ωB97M-V//r²SCAN+rVV10 predicts that H2O adsorbed on α-cristobalite SiO2(101) with 4.9 Si-H per nm² (coverage 0.61 per nm², intact) (remark: not checked against measurements) has an adsorbate binding energy E<sub>b</sub> (more negative = stronger binding) of -0.26 eV.

RPBE-D3//r²SCAN+rVV10 predicts that CO<sub>2</sub> on an unpassivated Si(100) wafer surface, p(2×2) with buckled dimers (coverage 0.85 per nm², intact) (remark: the same calculation in r2SCAN+rVV10 missed its lab check) has an adsorbate binding energy E<sub>b</sub> (more negative = stronger binding) of -0.69 eV.